According to r²SCAN, V₂Al₄O₉ in P3̄c1 has a ρ of 4.32 g/cm^3, a ΔE vs. competing phases of 50 meV/atom and a cohesive energy of 6.33 eV per atom. According to r²SCAN+U, V₃Pb₂O₉ in Cc has a ρ of 6.17 g/cm^3 and a ΔE vs. competing phases of 5 meV/atom. According to r²SCAN, Pd8Au2Ge in P4/mmm has a ρ of 12.60 g/cm^3, a ΔE vs. competing phases of 14 meV/atom, a cohesive energy of 4.14 eV per atom and a density of states at the Fermi energy of 0.79 per eV per atom. At the r²SCAN+rVV10 level, Tl₃AsSe₃ in R3m shows a ρ of 7.63 g/cm^3, a ΔE vs. competing phases of -24 meV/atom and a cohesive energy of 2.97 eV per atom. In the lab, Tl3AsSe3 (R3m) shows a density of 7.83 g/cm³. At the r²SCAN level, Cu₄Pd₈Sr in I4/mmm shows a ρ of 9.99 g/cm^3, a ΔE vs. competing phases of 15 meV/atom, a cohesive energy of 4.09 eV per atom and a density of states at the Fermi energy of 0.57 per eV per atom. At the r²SCAN level, Sc₅CN₄ in I4/m shows a ρ of 4.18 g/cm^3, a ΔE vs. competing phases of 101 meV/atom, a cohesive energy of 6.45 eV per atom and a density of states at the Fermi energy of 0.28 per eV per atom. At the r²SCAN level, TaCu₃Te₄ in P4̄3m shows a ρ of 6.91 g/cm^3, a ΔE vs. competing phases of -91 meV/atom and a cohesive energy of 3.92 eV per atom. According to r²SCAN, Al₃PtAc in I4mm has a ρ of 7.81 g/cm^3, a ΔE vs. competing phases of -7 meV/atom, a cohesive energy of 4.86 eV per atom and a density of states at the Fermi energy of 0.48 per eV per atom. At the r²SCAN level, AlInMnS₄ in Pnma shows a ρ of 3.68 g/cm^3, a ΔE vs. competing phases of 17 meV/atom and a cohesive energy of 4.05 eV per atom. At the r²SCAN+rVV10 level, SnAu₂Sr₂ in P4/mbm shows a ρ of 8.45 g/cm^3, a ΔE vs. competing phases of 66 meV/atom, a cohesive energy of 3.74 eV per atom and a density of states at the Fermi energy of 0.38 per eV per atom. According to r²SCAN+rVV10, Ag2HgSnTe4 in I-4 has a ρ of 6.50 g/cm^3, a ΔE vs. competing phases of 14 meV/atom and a cohesive energy of 2.69 eV per atom. According to r²SCAN, RhFe₃As₈ in P2/m has a ρ of 7.62 g/cm^3, a ΔE vs. competing phases of 18 meV/atom, a cohesive energy of 3.76 eV per atom and a density of states at the Fermi energy of 0.21 per eV per atom. According to r²SCAN+rVV10, NaSiS₂ in P2/m has a ρ of 2.24 g/cm^3, a ΔE vs. competing phases of 46 meV/atom and a cohesive energy of 4.03 eV per atom. At the r²SCAN level, C15 Al₂Sc in Fd3̄m shows a ρ of 3.05 g/cm^3, a ΔE vs. competing phases of -51 meV/atom, a cohesive energy of 4.27 eV per atom and a density of states at the Fermi energy of 0.57 per eV per atom. In experiments on it, the density is 3.017 g/cm³ (X-ray density). According to r²SCAN, B3 MgSe has a ρ of 3.27 g/cm^3, a ΔE vs. competing phases of 5 meV/atom and a cohesive energy of 3.59 eV per atom. In the lab, MgSe (halite type, Fm-3m) shows a density of 4.27 g/cm³. In the lab, MgSe (phase not stated) shows a cohesive energy of 662 kJ/mol (heats of formation). At the r²SCAN level, Ti₅Si₃C in P6₃/mcm shows a ρ of 4.50 g/cm^3, a ΔE vs. competing phases of -9 meV/atom, a cohesive energy of 5.87 eV per atom and a density of states at the Fermi energy of 0.56 per eV per atom. At the r²SCAN level, Y5AsS4 in Immm shows a ρ of 4.93 g/cm^3, a ΔE vs. competing phases of 3 meV/atom, a cohesive energy of 5.71 eV per atom and a density of states at the Fermi energy of 0.42 per eV per atom. At the r²SCAN level, Zn₂Ge₂AsP₃ in C2 shows a ρ of 4.49 g/cm^3, a ΔE vs. competing phases of 4 meV/atom and a cohesive energy of 3.24 eV per atom. According to r²SCAN, CaZrGeO5 in P-1 has a ρ of 4.43 g/cm^3, a ΔE vs. competing phases of 13 meV/atom and a cohesive energy of 6.18 eV per atom. According to r²SCAN, Pd₄S in P4̄2₁c has a ρ of 10.20 g/cm^3, a ΔE vs. competing phases of -2 meV/atom, a cohesive energy of 4.09 eV per atom and a density of states at the Fermi energy of 0.49 per eV per atom. Experimentally, it has a density of 10.27 g/cm³ (single crystal, 298 K). According to r²SCAN, SnMg₂GeP₄ in I4̄ has a ρ of 3.22 g/cm^3, a ΔE vs. competing phases of 7 meV/atom and a cohesive energy of 3.42 eV per atom. According to r²SCAN+rVV10, GeSiTe₃ in P3̄1m has a ρ of 5.51 g/cm^3, a ΔE vs. competing phases of 10 meV/atom, a cohesive energy of 3.33 eV per atom and a density of states at the Fermi energy of 0.46 per eV per atom. According to r²SCAN, MoV in Cmmm has a ρ of 8.47 g/cm^3, a ΔE vs. competing phases of 27 meV/atom, a cohesive energy of 5.25 eV per atom and a density of states at the Fermi energy of 0.82 per eV per atom. According to r²SCAN, CrTiC₂ in R3̄m has a ρ of 5.45 g/cm^3, a ΔE vs. competing phases of 67 meV/atom, a cohesive energy of 6.27 eV per atom and a density of states at the Fermi energy of 0.49 per eV per atom. At the r²SCAN level, BiK₃O₄ in P1̄ shows a ρ of 4.28 g/cm^3, a ΔE vs. competing phases of -43 meV/atom and a cohesive energy of 3.46 eV per atom. At the r²SCAN+rVV10 level, Ta₅Sb₄ in I4/m shows a ρ of 12.35 g/cm^3, a ΔE vs. competing phases of -28 meV/atom, a cohesive energy of 6.10 eV per atom and a density of states at the Fermi energy of 0.39 per eV per atom. According to r²SCAN+rVV10, KC₃O₅N₄H in P1̄ has a ρ of 2.13 g/cm^3, a ΔE vs. competing phases of 699 meV/atom and a cohesive energy of 4.60 eV per atom. According to r²SCAN+U, In2VO5 in Pna21 has a ρ of 6.39 g/cm^3 and a ΔE vs. competing phases of 0 meV/atom. In experiments on In2VO5 (Pnma), the density is 6.52 g/cm³ (single crystal, measured density). At the r²SCAN+rVV10 level, HgY₃Te₂ in Immm shows a ρ of 6.96 g/cm^3, a ΔE vs. competing phases of 9 meV/atom, a cohesive energy of 4.38 eV per atom and a density of states at the Fermi energy of 0.38 per eV per atom. At the r²SCAN level, Li3VO4 in Pmn21 shows a ρ of 2.69 g/cm^3, a ΔE vs. competing phases of -154 meV/atom and a cohesive energy of 5.15 eV per atom. According to r²SCAN+rVV10, Be2TeSe in I-42d has a ρ of 4.75 g/cm^3, a ΔE vs. competing phases of 27 meV/atom and a cohesive energy of 3.92 eV per atom. According to r²SCAN, Ni₅La₂C₃ in P4/mbm has a ρ of 7.32 g/cm^3, a ΔE vs. competing phases of -45 meV/atom, a cohesive energy of 5.72 eV per atom and a density of states at the Fermi energy of 0.23 per eV per atom.